Simulation summary

Compound & Case & Theory & Remark & Newly formed Ru-Cl bond length in the product [Å] & Newly formed O-Hf bond length in the product [Å] \\
\hline
chlorinated monoclinic HfO2(-111), with 2.3 terminal Cl and 6.9 bridging Cl per nm² & reaction Cl* + RuO4 → RuO4Cl* (bound by one of its O in the place of that Cl), 1.31 nm² cell & r2SCAN+rVV10 & includes the strain of a crowded layer & 2.35 & 1.99 \\